Calculated properties

Ru3PtGa4 (space group R-3m, no. 166) by GAM -> electronic density of states near the Fermi level (within about 0.4 eV) 0.422 states/eV per atom
Nb12BiSb3 (space group Fm-3, no. 202) by r²SCAN -> electronic density of states near the Fermi level (within about 0.4 eV) 0.626 states/eV per atom, ΔE_mix vs. Pm-3n Nb3Bi and Pm-3n Nb3Sb 0.499 meV per atom
TaPt3Se8 (space group P-3m1), neutral Pt vacancy (site 1 of 2), 36-atom cell by MS1 -> electronic density of states near the Fermi level (within about 0.4 eV) 0.420 states/eV per atom
MoPd2 (space group I4/mmm, no. 139), neutral O_i center, 27-atom supercell by HSE06 -> electronic density of states near the Fermi level (within about 0.4 eV) 0.585 states/eV per atom
Sr2PdZn5 (space group P21/m, no. 11), Cu_Zn center (3-fold site), 1 out of 20 by HSE03 -> electronic density of states near the Fermi level (within about 0.4 eV) 0.415 states/eV per atom
Ti3MnFe2 (space group P4/mmm), neutral Ti vacancy (next to 8 Fe), 24-atom cell by GGA-PBEsol -> electronic density of states near the Fermi level (within about 0.4 eV) 0.950 states/eV per atom, spin polarization near E_F -33.99 %, largest local magnetic moment (spin contribution) 0.959 Bohr magnetons
Si11C3 (space group Cm) by r²SCAN -> electronic density of states near the Fermi level (within about 0.4 eV) 0.116 states/eV per atom
HfMoZr4N6 (space group Pm, no. 6) by rMS-RPBEl (remark: doubtful: the average over energy may be far from the value at the Fermi level itself, and can even change the other way) -> electronic density of states near the Fermi level (within about 0.4 eV) 0.321 states/eV per atom
VRhSb (space group F-43m, no. 216), neutral Sb_Rh center, 24-atom supercell by HSE12 -> electronic density of states near the Fermi level (within about 0.4 eV) 0.192 states/eV per atom, spin polarization near E_F 12.37 %, cell spin magnetic moment 14.65 Bohr magnetons, largest local magnetic moment (spin contribution) 2.022 Bohr magnetons
ScV3B8 (space group P6/mmm), neutral B vacancy (site 2 of 2), 48-atom cell by HSE06 -> electronic density of states near the Fermi level (within about 0.4 eV) 0.234 states/eV per atom
SrMg4Y3 (space group P4/mmm, no. 123), Ag_Mg center, 1 out of 16 by WC -> electronic density of states near the Fermi level (within about 0.4 eV) 1.009 states/eV per atom
Fe2CoNi4 (space group R3m, no. 160), Al_Ni center (site 3 of 4), dopant: Al, 25% by r²SCAN -> electronic density of states near the Fermi level (within about 0.4 eV) 0.881 states/eV per atom, spin polarization near E_F -63.37 %, cell spin magnetic moment 8.919 Bohr magnetons, largest local magnetic moment (spin contribution) 2.891 Bohr magnetons
rhombohedral LaNiO3, Ti_Ni center, 1 out of 8 by r²SCAN+rVV10 -> electronic density of states near the Fermi level (within about 0.4 eV) 0.077 states/eV per atom, spin polarization near E_F 83.64 %, cell spin magnetic moment 8 Bohr magnetons, largest local magnetic moment (spin contribution) 1.387 Bohr magnetons
NbWV2S8 (space group P3m1), Ta substituting for Nb, 1 in 4 by vdW-DF-C09 -> electronic density of states near the Fermi level (within about 0.4 eV) 0.447 states/eV per atom, spin polarization near E_F -14.86 %, cell spin magnetic moment 6.304 Bohr magnetons, largest local magnetic moment (spin contribution) 0.774 Bohr magnetons
Hf5PtZn4 (space group P4/mmm, no. 123), Al_Zn center (next to 8 Hf, 1 Pt and 5 Zn), 1 out of 16 by GGA-PBEsol -> electronic density of states near the Fermi level (within about 0.4 eV) 0.596 states/eV per atom
MnFe4Pt3Ni2 (space group C2/m) by AM05 -> electronic density of states near the Fermi level (within about 0.4 eV) 0.904 states/eV per atom, spin polarization near E_F -35.85 %, largest local magnetic moment (spin contribution) 3.274 Bohr magnetons
WIr3 (space group Pm-3m, no. 221), Mo_W center, 1 out of 8 by r²SCAN -> electronic density of states near the Fermi level (within about 0.4 eV) 0.731 states/eV per atom
BaNbP2O8 (space group C2/m, no. 12) by optB88-vdW -> electronic density of states near the Fermi level (within about 0.4 eV) 0.522 states/eV per atom
IrPd3Al4 (space group R3, no. 146), In_Al center (next to 6 Al, 2 Ir and 5 Pd), 1 out of 16 by OFR2 -> electronic density of states near the Fermi level (within about 0.4 eV) 0.383 states/eV per atom
Y3PtGa3 (space group P-1, no. 2), neutral V_Ga center (next to 1 Ga and 1 Pt), 28-atom supercell by HSE06 -> electronic density of states near the Fermi level (within about 0.4 eV) 0.507 states/eV per atom
Nb8NiPt3 (space group C2/m, no. 12) by HSE06 -> electronic density of states near the Fermi level (within about 0.4 eV) 0.623 states/eV per atom, ΔE_mix vs. Fmmm Nb2Pt and Fmmm Nb2Ni -4.916 meV per atom
LiRhZn (space group Pm) by LDA -> electronic density of states near the Fermi level (within about 0.4 eV) 0.605 states/eV per atom
Pd4Ag3Te (space group I4/mmm, no. 139), neutral V_Ag center (14-fold site), 32-atom supercell by r²SCAN+SOC -> electronic density of states near the Fermi level (within about 0.4 eV) 0.429 states/eV per atom
Ca2IrAgC (space group P4/mmm, no. 123), Pb_Ag center, 1 out of 6 by vdW-DF2 -> electronic density of states near the Fermi level (within about 0.4 eV) 0.369 states/eV per atom